Computed values

At the DFT (PBEsol) level, MgZn2SeTe2 in P3m1 (+3.6% uniaxial strain along [0001]) shows a calculated band gap of 0.3 eV.
According to DFT (r2SCAN), Al4 P3 Sb1 in I-42m (on the lattice of Ga4P3Sb) has a calculated band gap of 1.4 eV.